spinel tricobalt tetrasulfide
functional: OFR2
E$_{f}$: -0.5 eV atom⁻¹
lab value: formation enthalpy = -359 kJ/mol (cubic, 298 K)

K2Ca(CO3)2 in R-3m
functional: BEEF-vdW
E$_{f}$: -2.1 eV atom⁻¹